Simulation summary

| Formula | Space group | Case | Theory | Computed VBM–CBM gap [eV] |
|---|---|---|---|---|
| Ca<sub>3</sub>Mg<sub>4</sub>Y<sub>2</sub> (10-10) | P-3m1 | film thickness 9.5 Å | HSE06 | 0.00 |
| Ca<sub>2</sub>NH (calcium nitride hydride) | Fd-3m | - | HSE06 | 2.47 |